DFT results

Formula & Space group & Case & Method & Remark & Isotropic ¹⁷⁷Hf hyperfine coupling a [MHz] & Axial ¹⁷⁷Hf hyperfine coupling b (A∥ = a + 2b) [MHz] \\
\hline
baddeleyite-type HfO$_{2}$ & - & vacancy–vacancy complex ($\mathrm{V_{Hf}}$–$\mathrm{V_{O}}$), charge -3, spin 1/2, on the O site with 3 Hf at a mean 2.08 Å, about C1 symmetry, nucleus: Hf with 7 O at 2.05 to 2.25 Å, 3.37 Å from the atom with the most spin & DD-PBE0 on HSE06 geometries & hardly checked against measurements for such a metal; the orbital term is left out, and may be large; the isotropic part lacks core polarization & 23.5 & -0.52 \\
HfZrO$_{4}$ & Pc, No. 7 & H–O complex ($\mathrm{H_{i}}$–$\mathrm{O_{i}}$), polar orthorhombic phase, Hf and Zr in alternate (001) planes, charge 0, spin 1/2, about C1 symmetry, nucleus: Hf with 8 O at 2.10 to 2.64 Å, 2.13 Å from the atom with the most spin & r2SCAN on HSE06 geometries & this charge is never the stable one; the isotropic part lacks core polarization & -12.9 & 0.57 \\